PBEsol run on polar Pca2₁ HfO₂ containing Y on 18.8% of cation sites together with compensating O-site vacancies on 4.69% of O sites, stress-free, one quasi-random Hf26Y6O61 cell (remark: the polar phase is strongly distorted) finished: average low-frequency dielectric constant at constant strain = 27.2, static relative permittivity εr along the long axis a at constant strain = 22.2, εb at fixed strain (static) = 25.4, static dielectric constant along the polar c axis at fixed strain = 33.9
LDA run on Al-doped monoclinic ZrO₂ (P21/c) with Al on 6.25% of cation sites and charge-compensating vacancies on 1.56% of O sites, clamped to the polar phase's (001) plane at -3% biaxial strain, in its own lowest orientation, one quasi-random Zr30Al2O63 cell (remark: not checked against measurements) finished: calculated energy gap (counting any defect levels) = 3.45 eV
rev-vdW-DF2 run on Hf_Ti in γ-TiAl(110) (Al termination, site depth 4.2 Å), indices of the four-atom cell (remark: this method missed its lab check on pure metals) finished: substitutional energy of Hf at the Ti site (μ_Hf and μ_Ti from the pure solids) = 0.23 eV
ωB97M-V//ωB97X-D3(BJ) run on gas-phase dissociative ionization e⁻ + ZnCl(dmae) → ZnCl + dmae⁺ (rearranged) + 2 e⁻, dmae: 2-dimethylaminoethoxo (remark: not checked against measurements) finished: thermochemical threshold at 0 K = 9.07 eV
r2SCAN+rVV10 run on clean Si0.5Ge0.5(001)-2×1, band of the antisymmetric Ge-H stretch of GeH3 bonded to Si (one mode per cell) at the reacting site after the step GeH4(g) → GeH3* + H* (at the two atoms of one dimer (bare Si and bare Si)), 2.5 nm² cell (remark: the product may have lower forms) finished: band position (harmonic approximation) = 2143 cm⁻¹, anharmonicity-corrected wavenumber (Morse model) = 2066 cm⁻¹, harmonic wavenumber ν̃ of the deuterated analogue (D instead of H) = 1528 cm⁻¹
LC-ωPBE-D3(BJ)/SMD//B3LYP-D4 run on the aqueous cleavage of the Si-Si bond of SiH(OSiH3)2-SiH3 (a cluster model of silicon's native oxide) by HF, 3 further explicit waters, etchant at 1 mol/L, associative path (remark: this method missed its lab check) finished: Gibbs energy of activation at 25 °C taken as the largest increase from the reactants or any preceding minimum = 100.6 kJ mol⁻¹, log₁₀(k_TST/s⁻¹) per bond (25 °C, [etchant] = 1 M) = -4.8
HSE06 run on baddeleyite (zirconia), interstitial H (Hᵢ), in its lowest form at each charge (remark: not checked against measurements) finished: ΔE_form at ε_vol = -1.5% (hydrostatic), q = +1, EF at VBM = 2 meV, ΔE_form at ε_vol = +1.5% (hydrostatic), q = +1, EF at VBM = -30 meV, E_form(ε_biax = -2%) − E_form(ε_biax = 0), (001) plane, q = +1, EF = EV = 38 meV, E_form(ε_biax = +2%) − E_form(ε_biax = 0), (001) plane, q = +1, EF = EV = -65 meV, formation energy relative to the unstrained crystal at -1% strain under [100] uniaxial stress, charge +1, Fermi energy at the valence band edge = -24 meV, formation energy relative to the unstrained crystal at +1% strain under [100] uniaxial stress, charge +1, Fermi energy at the valence band edge = 16 meV
PBEsol ΔSCF on r2SCAN+rVV10 geometries run on clean Ru(0001), C atom (in CH2; bonded to 2 H, and to 3 Ru of the surface) of the adsorbed product of the step Me* → CH2* + H* (earlier: Me is adsorbed alone), coverage 0.99 per nm² (remark: not checked against measurements; the product may have lower forms) finished: XPS chemical shift of C 1s vs. C bonded to 4 H in CH₄(g) (adsorbate-free surface work function added) = -1.94 eV
PBEsol run on Sc adatom on Al/Sc-terminated C15 Al2Sc(110), ideal cut, lowest-energy termination (remark: not checked against measurements; its lowest form is Sc on Al's site plus Al adatom; uses lower magnetic states in which it wasn't relaxed; this ideal face wouldn't be stable in equilibrium) finished: effective formation energy (stoichiometric bulk reference, 300 °C) = 0.68 eV
r2SCAN run on amorphous In-Ga-Zn oxide (In:Ga:Zn = 1:3:6), O atom (bonded to 4 Zn; 3.74 Å from the defect) at an O vacancy holding two H (charge +2; as one H on metal and a hydroxyl; the missing O was bonded to 1 Ga and 3 Zn; nearest metals Ga at 1.7 Å, Zn at 2.0 Å, Zn at 2.1 Å, Zn at 2.4 Å and Ga at 3.3 Å) (remark: such values missed their lab check; a learned potential made the glass; includes a lasting rearrangement of the glass; the sign means little, as η is near 1) finished: ¹⁷O quadrupole coupling C_Q (eQV_zz/h) = -2.55 MHz, EFG tensor asymmetry = 0.93
PBEsol run on wurtzite AlN with B on 4.17% of the cation sites, (0001) film at +2% biaxial strain, one quasi-random Al46B2N48 cell, single domain (remark: not checked against measurements) finished: piezoelectric coefficient e33 = 2.00 C/m2, piezoelectric coefficient e31 = -0.52 C/m2, piezoelectric coefficient e15 = -0.16 C/m2, piezoelectric modulus e31,f of a laterally clamped film = -1.23 C/m2
LAK on r2SCAN geometries run on In-Ga-Zn oxide (amorphous, 1:3:2 metal atomic ratio), O atom (bonded to 2 In and 1 Ga; 3.45 Å from the defect) at interstitial H (charge +1; as a hydroxyl; nearest metals Ga at 2.4 Å, In at 2.7 Å, In at 2.7 Å, Ga at 3.0 Å and Zn at 3.3 Å) (remark: such values missed their lab check; a learned potential made the glass; the sign means little, as η is near 1) finished: ¹⁷O quadrupole coupling C_Q (eQV_zz/h) = 3.32 MHz
HSE06 on r2SCAN geometries run on low-density amorphous InGaZnO₄ (4.75 g/cm³), Ga atom (bonded to 4 O; 3.71 Å from the defect) at interstitial H (charge -1; as H on metal; nearest metals Zn at 1.6 Å, Zn at 1.7 Å, Ga at 3.7 Å, In at 3.8 Å and Zn at 3.9 Å) (remark: such values missed their lab check; a learned potential made the glass; usually not the lowest form at this charge; includes a lasting rearrangement of the glass) finished: C_Q (e²qQ/h) of ⁷¹Ga = -9.4 MHz
HSE06 on r2SCAN geometries run on amorphous In-Ga-Zn oxide (In:Ga:Zn = 4:1:1), In atom (neighbours O at 2.04, 2.08, 2.15, 2.17 and 2.19 Å; nearest metal Ga at 2.99 Å; 4.38 Å from the defect) at an O vacancy holding one H (charge 0; as H on metal; the missing O was bonded to 2 In, 1 Ga and 1 Zn; nearest metals Zn at 1.9 Å, In at 1.9 Å, Zn at 2.7 Å, In at 2.7 Å and In at 3.5 Å) (remark: not checked against measurements; a learned potential made the glass; it may ionize in a larger cell; this method's Ga and In couplings were 30 to 70% too small in two measured radicals; the isotropic part lacks core polarization; this form is never the stable one in HSE06) finished: Fermi contact term for ¹¹⁵In = 57.8 MHz, weakest principal hyperfine coupling to the indium-115 nucleus = 56.4 MHz, ¹¹⁵In hyperfine interaction along the principal axis of second-strongest coupling = 56.6 MHz, principal value of A(¹¹⁵In) with the largest magnitude = 60.4 MHz
harmonic transition-state theory on RPBE//rev-vdW-DF2 run on the reaction AlH3(N(CH3)3)* → AlH3* + N(CH3)3* on Ir(111) (remark: it probably has a faster way to split; only an estimate, as no saddle converged) finished: 200 °C forward rate constant, log10(k/s⁻¹) = -1.4, 300 °C forward rate constant, log10(k/s⁻¹) = 1.3, 400 °C forward rate constant, log10(k/s⁻¹) = 3.3, log10 of the reactive sticking coefficient at 300 °C = 0.0
rev-vdW-DF2 run on adsorbed acetylacetonato complex Rh(C₂H₄)(acac) on Rh(211), acac: acetylacetonate finished: minimum Rh(ads)-Rh(surf) bond distance = 2.56 angstrom, minimum adsorbate–surface C–Rh distance = 2.18 angstrom, minimum adsorbate–surface O–Rh distance = 2.14 angstrom, longest rhodium-carbon bond length in the adsorbate = 2.19 angstrom, length of the longest C-C bond within the adsorbed species = 1.51 angstrom, Rh–O bond distance in the adsorbate = 2.17 angstrom
r2SCAN+rVV10//rev-vdW-DF2 run on the reaction H2O* → OH* + H* on Al-terminated θ-CuAl2(001) (remark: the same calculation in rev-vdW-DF2 missed its lab check) finished: activation energy from the adsorbed reactant = 0.34 eV, TS energy vs. gas-phase reactant = -0.36 eV
r2SCAN-D4/SMD//B3LYP-D4 with no outer waters run on the aqueous equilibrium [Fe(H2O)6]³⁺ + C4H4NO2⁻ ⇌ [Fe(C4H5NO2)(OH)(H2O)4]²⁺ + H2O, ligand, in any protonation state: succinimidate (remark: the same calculation in ωB97M-V/SMD missed its lab check; the method's mean absolute error on like measurements is 8.8 log units) finished: decadic logarithm of the complexation constant at 25 °C = 20.7
ωB97M-V//ωB97X-D3(BJ) run on gas-phase dissociative ionization e⁻ + Fe(CO)4(SMe2) → Fe(CO)3(SMe2) + CO⁺ + 2 e⁻ (remark: not checked against measurements; the double hybrid and the other functionals disagree; a ground state's spin is unsure) finished: thermochemical threshold at 0 K = 15.33 eV
r2SCAN on r2SCAN+rVV10 geometries run on hydroxylated monoclinic HfO₂(1̄11) surface (2.3 terminal OH/nm², 2.3 bridging OH/nm²), surface Hf atom (bonded to 6 O, and to N of the adsorbate; 1.8 Å below the adsorbate-free surface's top heavy atom; one of 2 alike) beside the adsorbed product of the step O-H* + Mo(NtBu)2(NMe2)2 → O-Mo(NtBu)2(NMe2)* + HNMe2, coverage 0.76 per nm² (remark: the product may have lower forms) finished: ground-state Bader charge of Hf = 2.64 e, final-state Bader charge of Hf, including the core-hole charge = 2.77 e
PBE0-D3(BJ)//ωB97X-D3(BJ) run on gas-phase dissociative electron attachment e⁻ + CuCp(py) → Cu(py)⁻ (as loosely held pieces) + Cp, py: pyridine (remark: not checked against measurements) finished: thermochemical threshold at 0 K = 2.33 eV
r2SCAN-D4//ωB97X-D3(BJ) run on gaseous Rh(MeCp) (remark: the singlet is spin-contaminated, so the true gap may be twice this) finished: ΔEST (singlet minus triplet) = 23.5 kJ mol⁻¹
B2GP-PLYP-D3(BJ)//ωB97X-D3(BJ) run on dissociative electron ionisation of an isolated MoF₃Cl molecule giving neutral MoF₃, Cl⁺ and 2 outgoing electrons (remark: not checked against measurements) finished: thermochemical threshold at 0 K = 16.19 eV
LAK + Boltzmann transport with a constant relaxation time run on Sr₃Tl₅ (#63), r2SCAN structure, axes b < a < c (remark: the same calculation in r2SCAN missed its lab check on Hall coefficients for a constant mean free path; a component's sign depends on the scattering that is assumed) finished: normal Hall coefficient at 295 K (low field along a, negative for n-type conduction) = -3.09 ×10⁻¹⁰ m³/C, weak-field ordinary Hall coefficient at 295 K with the magnetic field along the b axis = -3.65 ×10⁻¹⁰ m³/C, ordinary Hall resistivity per unit field ρH/B at 295 K for weak B along c (negative for electron-like conduction) = -1.12 ×10⁻¹⁰ m³/C, orientationally averaged weak-field ordinary Hall coefficient at 295 K = -2.62 ×10⁻¹⁰ m³/C